| Crystal | System | Method | Remark | Result |
|---|---|---|---|---|
| hydroxylated α-cristobalite SiO$_{2}$(101) (single silanols, 4.9 OH/nm²) | N atom (in CHNO; bonded to H and C, and to Si of the surface) of reacted HNCO (turned into CH2NO2 (with OH from the slab, on Si)), adsorption density 0.61 nm⁻² | PBEsol ΔSCF on r2SCAN+rVV10 geometries | not checked against measurements; other products may be lower | core-level N 1s binding-energy shift (relative to N bonded to H and C in gaseous HNCO) -1.16 eV |
| beta-trisilicon tetranitride | Pt in an interstitial position, charge -2, atom: N with 3 Si at 1.71 to 1.77 Å, 3.0 Å from the defect | r2SCAN ΔSCF | such values missed their lab check | core-level N 1s binding-energy shift (relative to the same site in the perfect crystal) -1.31 eV; core-level N 1s binding-energy shift (relative to the mean over N's sites in the perfect crystal) -1.20 eV; initial-state part of the N 1s shift (relative to the same site in the perfect crystal) -1.06 eV; final-state (screening) part of the N 1s shift (relative to the same site in the perfect crystal) -0.25 eV |